First-principles data

Calculations on the initial uptake of MoO2Cl2 with no inhibitor on amorphous WO3 with 4.1 OH per nm² (a model of tungsten's native oxide) versus amorphous HfO2 with 6.7 OH per nm² (precursor at 10 Pa) with transition-state theory on optB88-vdW//r²SCAN+rVV10 (no better than guessing on published processes) (remark: r2SCAN+rVV10 missed its lab check on sticking probabilities; first steps on ideal surfaces, not a film's selectivity; one patch of a glass that a learned potential made; the limits are for a further step that takes 1 s or no time; this approach missed its lab check on selectivity; uptake on oxidised W may be too low) yield a lower limit of log10 of the uptake rate on oxidized W over that on HfO2 at 250 °C of -2.4, a lower limit of log10 of the uptake rate on oxidized W over that on HfO2 at 400 °C of -2.9, a lower limit of log10 of the uptake rate on oxidized W over that on HfO2 at 550 °C of -3.1, an upper limit of log10 of the uptake rate on oxidized W over that on HfO2 at 250 °C of -0.6, an upper limit of log10 of the uptake rate on oxidized W over that on HfO2 at 400 °C of -1.4 and an upper limit of log10 of the uptake rate on oxidized W over that on HfO2 at 550 °C of -1.9.